With HISS, we obtain for Sn replacing Hf paired with H at an interstitial site in monoclinic hafnium(IV) oxide (net spin 0 μB at charge -1 and 1 μB at charge -2, in a metastable form at charge -2) (remark: one charge is never the lowest (negative U); the pair isn't bound at some charges; the host also self-traps holes; such values missed their lab check) a full width at half maximum of the emission band at 0 K for hole capture at charge -2 of 0.64 eV. With r²SCAN+rVV10, we obtain for the reaction O-H* + ZrCl4 → O-ZrCl3* + HCl (first ligand exchange) on hydroxylated hexagonal La2O3(0001) surface with 10.0 OH/nm² (1.20 nm² cell) (remark: not checked against measurements; a more strongly bound state lies off this path; other bonds change too) a ΔE_ads before reaction (negative if bound) of -3.68 eV. Calculations on an adlayer of Me-amd on Al-terminated NiAl(100) (1.49 nm² cell, Me-amd: N,N'-dimethylacetamidinate) with RPBE//rev-vdW-DF2 (remark: not checked against measurements) yield a Ē_f per adsorbate (θ = 0.7 nm⁻², zero of energy: CH4(g), NH3(g), H2(g)) of 3.44 eV, a Ē_f per adsorbate (θ = 1.3 nm⁻², zero of energy: CH4(g), NH3(g), H2(g)) of 3.55 eV, a Ē_f per adsorbate (θ = 2.0 nm⁻², zero of energy: CH4(g), NH3(g), H2(g)) of 3.73 eV, a Ē_f per adsorbate (θ = 2.7 nm⁻², zero of energy: CH4(g), NH3(g), H2(g)) of 3.87 eV, a Ē_f per adsorbate (θ = 3.3 nm⁻², zero of energy: CH4(g), NH3(g), H2(g)) of 4.35 eV and a Ē_f per adsorbate (θ = 4.0 nm⁻², zero of energy: CH4(g), NH3(g), H2(g)) of 5.11 eV. With PBEsol ΔSCF on r²SCAN+rVV10 geometries, we obtain for an F atom (bonded to Si of the surface) of reacted NF3 (split into F2N (on Ge) and F (on Si)) on Si0.5Ge0.5(100) with OH and H coadsorbed at the Si and Ge sites, respectively, of every dimer, on alternate sides of the row (coverage 0.82 per nm²) (remark: not checked against measurements; one random arrangement of the alloy; other products may be lower) a F 1s binding energy shift relative to F bonded to N in gas-phase NF3 of -4.78 eV. Calculations on magnesium segregated at the Ru(0001)∥Ta-terminated WC-type TaN(0001) coincidence interface (one solute atom per 1.01 nm², matched at 16:13 surface cells, rotated by 13.9°, TaN strained by 2.2% and 2.2%) with r²SCAN (remark: this method missed its lab check; an idealized interface, with no sites tried inside the TaN; the host has moments that may be an artifact; the conductor would break within itself first) yield a solute-induced change in the work of separation per solute atom in the Rice-Wang model, solute on the Ru side after fracture (negative = embrittling) of -1.38 eV and a change in work of separation per unit area (solute on the Ru fracture surface) of -0.22 J/m2. With r²SCAN, we obtain for an O atom (bonded to 2 Ga and 1 Zn; 2.88 Å from the defect) (the higher in coupling of 2 such) at an O vacancy with one H 4.0 Å away (charge +1; as H on metal; the missing O was bonded to 3 Ga; the metals nearest to the vacant site are Ga at 1.7 Å, Ga at 2.1 Å, Ga at 2.4 Å, Ga at 3.0 Å and Ga at 3.4 Å) in gallium zinc oxide (amorphous, 5 Ga per 1 Zn) (remark: such values missed their lab check; a learned potential made the glass; includes a lasting rearrangement of the glass) a C_Q(¹⁷O) of 6.10 MHz and a quadrupolar asymmetry parameter ηQ of 0.41. Calculations on vacancy-mediated migration of Hf in TiSi (titanium monosilicide) [Pnma] (on Ti's site, paired with a vacancy of Ti, axes b < c < a, rich limits set by the pure elements or spontaneous vacancies, ignoring other compounds) with optB86b-vdW on r²SCAN geometries (remark: the same calculation in r2SCAN missed its lab check; diffusion in real samples may be far faster) yield an activation energy for diffusion including vacancy formation in the titanium-rich limit of 6.64 eV and an activation energy for diffusion including vacancy formation in the silicon-rich limit of 5.09 eV. With HSE06 ΔSCF on r²SCAN+rVV10 geometries, we obtain for a surface Al atom (bonded to 5 O, and to O of the adsorbate; 0.1 Å below the adsorbate-free surface's top heavy atom; one of 2 alike) beside intact adsorbed acetic acid on pristine α-Al2O3(1-102) (coverage 0.82 per nm²) (remark: at best metastable, as a reacted form is lower) an Al 2p3/2 BE shift from the substrate signal of 0.02 eV. With transition-state theory on rev-vdW-DF2//r²SCAN+rVV10, we obtain for the reaction H2 → H* + H* (dissociative adsorption) on unpassivated Au(111) surface (1.16 nm² cell) (remark: r2SCAN+rVV10 missed its lab check on barriers) a log rate (base 10, s⁻¹ per free site) with the gas at 1 Torr as the initial state, at 100 °C of -7.2, a log rate (base 10, s⁻¹ per free site) with the gas at 1 Torr as the initial state, at 200 °C of -4.7, a log rate (base 10, s⁻¹ per free site) with the gas at 1 Torr as the initial state, at 300 °C of -3.1 and a log rate (base 10, s⁻¹ per free site) with the gas at 1 Torr as the initial state, at 400 °C of -2.0. Calculations on adsorbed layer of Si atoms on Rh(100) (1.16 nm² cell) with r²SCAN+rVV10//rev-vdW-DF2 (remark: at best metastable in rev-vdW-DF2) yield an average formation energy per adsorbed species at 16.3 per square nanometre, relative to SiH4 and H2 in the gas phase of -1.24 eV. With r²SCAN+rVV10, we obtain for an adatom of Te on free-standing monolayer 2H-WSe2 (remark: not checked against measurements) an E^f[X^0] with μ_Te fixed at bulk elemental Te of 1.63 eV. Calculations on Al replacing Hf paired with F replacing O in ordered Hf0.5Zr0.5O2 [Pc] (polar orthorhombic phase, Hf and Zr in alternate (001) planes, charge +1, spin 1/2, on the O site with 2 Hf and 1 Zr at a mean 2.11 Å, about C1 symmetry, nucleus: O with 1 Al at 1.96 Å, 1 Zr at 2.43 Å and 1 Hf at 2.46 Å, with the most spin) with HSE06 (remark: a lower, rearranged state exists) yield an isotropic ¹⁷O HFCC of -53.9 MHz, an anisotropic part b of the ¹⁷O hyperfine interaction (A∥ = a_iso + 2b) of -130 MHz, a ¹⁷O quadrupole coupling constant of -14.3 MHz, an electric field gradient asymmetry parameter of 0.29, a Voronoi spin population of the atom of 0.883 electrons and a s-orbital spin population in the atom's PAW sphere of 0.013 electrons. Calculations on Ag [Fm-3m] (in shear on (110) along [001], other stresses relaxed) with r²SCAN (remark: past the first instability in r2SCAN) yield a shortest Ag–Ag bond length at peak stress among bonds present in the unstrained crystal of 2.76 angstrom and a maximum Ag-Ag distance at maximum stress among pairs that are neighbors at zero strain of 3.25 angstrom. Calculations on the aqueous oxidation of the Si-Si bond of Si(SiH3)(OH)2-SiH3 (a cluster model of silicon) by Cl2 (3 further explicit waters, etchant at 1 mol/L, one-step oxidation) with ωB97M-V/C-PCM//B3LYP-D4 (remark: this method missed its lab check) yield an overall free-energy barrier ΔG‡ (25 °C, largest climb from the reactants or any earlier minimum) of 72.0 kJ mol⁻¹ and a log10 of the reaction rate per bond in 1/s from the Eyring equation at 25 °C with 1 M etchant of 0.2. Calculations on N_i migration in HfB2 (hafnium diboride) [P6/mmm] (in the fastest direction, within the (001) plane, under 1 bar each of NH3 and H2, as if the solution stayed dilute and no compound formed) with RPBE + harmonic transition-state theory on rescaled r²SCAN geometries and vibrations (remark: not checked against measurements; a lower path may have been missed) yield a log10 permeability in atoms/(m·s) at 100 °C of -53.0, a log10 permeability in atoms/(m·s) at 400 °C of -19.0 and a log10 permeability in atoms/(m·s) at 800 °C of -3.1. With RPBE ΔSCF on r²SCAN+rVV10 geometries, we obtain for a surface Cu atom (bonded to 9 Cu, and to Al of the adsorbate; level with the adsorbate-free surface's top heavy atom; one of 3 alike) beside intact adsorbed Al2Cl6 on uncovered (111) face of copper (coverage 1.14 per nm²) (remark: its lab check passed, but had no case like this; partly dissociated, with a bond stretched by over 18%; at best metastable, as a reacted form is lower) a Cu 2p3/2 BE (vs. EF, one-point calibration to experiment) of 932.79 eV and a Cu 2p3/2 BE shift from the substrate signal of -0.02 eV. Calculations on the reaction SiH2N(CH3)2* → N(CH3)2* + SiH2* on Ni/Si-terminated NiSi(010) (axes b < a < c) with optB88-vdW//rev-vdW-DF2 (remark: the same calculation in rev-vdW-DF2 missed its lab check) yield an activation energy from the adsorbed reactant of 0.19 eV. With LAK ΔSCF on r²SCAN geometries, we obtain for a Pt atom (bonded to 9 Pt at 2.69 to 2.84 Å; 2.7 Å from the defect's centre; in the electrode's outer plane) at F on O's site (2.4 Å into the monoclinic HfO2(010) from the electrode's outer plane) in a stack of monoclinic HfO2(010) between Pt(111) electrodes (remark: atoms' shifts narrowly missed their lab check; one small model of the interface) a change in the same atom's Pt 4f binding energy on introducing the defect of -0.48 eV. Calculations on the reaction H2S(g) → SH* + H* (dissociative adsorption; SH goes to the Al atom and H to the As atom) at two bonded surface atoms (bare Al and bare As) on clean (110) surface of AlAs (1.36 nm² cell) with HSE06-D3(BJ)//r²SCAN+rVV10 (remark: its k-points omit Γ, so the gap may be too wide) yield a calculated thin-slab band gap including surface states before the reaction of 2.20 eV, a vacuum-referenced highest occupied level of the unreacted slab of -6.00 eV, an E_LUMO of the slab vs. vacuum (before the step) of -3.80 eV, a calculated thin-slab band gap with surface states for the activated complex of 2.26 eV and a calculated post-reaction bandgap of the thin slab with surface states included and the products still adsorbed of 2.27 eV. With PBEsol on rescaled r²SCAN geometries, we obtain for He at an interstitial site in W (wolfram) [Pm-3n] (most stable site, He taken from He gas) (remark: not checked against measurements) a dissolution energy neglecting zero-point vibrations of 5.41 eV and a solution energy including r2SCAN zero-point energy of 5.50 eV. Calculations on vacancy-mediated migration of Rh in MoP (molybdenum monophosphide) [P-6m2] (on P's site, paired with a vacancy of P) with r²SCAN yield a Bader atomic charge of rhodium in the transition-state configuration of -0.66 e, a Rh magnetic moment at the saddle point of 0 μB, a relaxation volume at the saddle point of 2.0 Å³, a closest Rh-Mo contact in the saddle-point configuration of 2.51 angstrom and a closest Rh-P contact in the saddle-point configuration of 3.14 angstrom. Calculations on the gas-phase dissociative electron attachment e⁻ + MgCp(OSiMe3) → MgCp + OSiMe3⁻ with PBE0-D3(BJ)//ωB97X-D3(BJ) (remark: not checked against measurements) yield a minimum energy thermochemically required for the reaction at 0 K of 2.01 eV. With DD-PBE0 on HSE06 geometries, we obtain for Sb replacing N in AlN (aluminium nitride) (charge +3, spin 3/2, about C3v symmetry, nucleus: N with 4 Al at 1.87 to 1.93 Å, 2.93 Å from the atom with the most spin, mean of 3 alike) (remark: the ground state is unsure) a ¹⁴N isotropic hyperfine coupling constant of 6.40 MHz, a ¹⁴N anisotropic hyperfine constant b (A∥ = a + 2b) of 2.41 MHz, a ¹⁴N nuclear quadrupole coupling constant of -0.49 MHz and a Voronoi spin population of the atom of 0.138 electrons. With RPBE, we obtain for a single Mo adatom on Ta(110) with Mn in a quarter of its top layer (remark: not checked against measurements; a lower route may have been missed; the clean slab's structure differs between functionals; the added element's arrangement is assumed) an activation energy for adatom exchange with a surface atom of 0.686 eV. With optB88-vdW//rev-vdW-DF2, we obtain for the reaction Mo(N(CH3)2)4* → Mo(N(CH3)2)3* + N(CH3)2* on Mo(321) precovered with 10.8 O per nm² (1.67 nm² cell) (remark: the same calculation in rev-vdW-DF2 missed its lab check on clean surfaces' barriers; the layer rearranges into a higher form than its reference, and a lower one may exist; the barrier may be far too high, as the path may not begin at the reactant's lowest pose) an activation energy from the adsorbed reactant of 0.60 eV. With HISS, we obtain for O replacing As paired with a Ga vacancy defect in GaAs (gallium monoarsenide) (net spin 1 μB at charge -1 and 0 μB at charge -2) (remark: such values missed their lab check) an E(q = -1, Req of q = -2) − E(q = -1, Req of q = -1) of 0.24 eV, a Huang–Rhys S of the final charge state -1 after a vertical transition at the geometry of charge state -2 of 18, an effective phonon energy at charge -1, -1/-2 configuration coordinate of 12 meV, an E(q = -2, Req of q = -1) − E(q = -2, Req of q = -2) of 0.37 eV, a Huang–Rhys S of the final charge state -2 after a vertical transition at the geometry of charge state -1 of 26 and an effective phonon energy at charge -2, -1/-2 configuration coordinate of 14 meV. Calculations on Cl replacing C paired with Ga replacing Si in 4H-carborundum [P6_3mc] (4H polytype, charge -1, C1 but nearly Cs symmetry) with HSE06 at r²SCAN's lattice yield a shortest Cl–Si bond length at the defect of 2.160 angstrom. With r²SCAN, we obtain for P_i migration in Ta2N (tantalum heminitride) [P-31m] (at rest P takes a site of N and pushes that atom out, at the highest saddle for diffusion within the (001) plane, P next to 6 Ta and 2 N, host Ta displaced off the lattice sites) a partial charge on phosphorus from Bader analysis of -1.23 e and a QTAIM atomic basin volume of P of 15.5 Å³. Calculations on Ga replacing Al in AuAl2 (gold dialuminide) [Fm-3m] with r²SCAN (remark: not checked against measurements) yield a solution energy of Ga relative to bulk Ga and bulk Al of 0.40 eV. Calculations on Si replacing Ga paired with Zn replacing Ga in beta-gallium sesquioxide [C2/m] (charge +1, spin 1/2, on the Ga site with 4 O at a mean 1.84 Å and the Ga site with 4 O at a mean 1.84 Å, about C1 symmetry, nucleus: Ga with 4 O at 1.81 to 1.91 Å, 1.91 Å from the atom with the most spin) with DD-PBE0 on HSE06 geometries (remark: the isotropic part lacks core polarization) yield an isotropic hyperfine parameter a(⁶⁹Ga) of -66.8 MHz and a dipolar hyperfine coupling T(⁶⁹Ga) (A∥ = A_iso + 2T) of -0.99 MHz. Calculations on the intermediate in the aqueous oxidation of the Si-Ge bond of SiH3-GeH3 (a cluster model of SiGe) by H2O2 with HF (3 further explicit waters, etchant at 1 mol/L, its parts already together, multistep oxidation; at this point: adduct) with ωB97M-V/SMD//B3LYP-D4 yield a Si–Ge(leaving group) Wiberg bond index of 0.78, an IAO partial charge of the central Si of 0.67 e, a partial charge on the leaving germanium from intrinsic atomic orbital analysis of 0.03 e and a Wiberg bond order of the new Si–O bond of 0.35. With r²SCAN-D4//ωB97X-D3(BJ), we obtain for the vapor-phase protolysis MoO2I2 + CH3CH(CH3)OH -> MoO2(CH3CH(CH3)O)I + HI (remark: the same calculation in ωB97M-V missed its lab check on transition metals' reaction enthalpies) a ΔH_rxn at 298 K of -5.5 kJ mol⁻¹.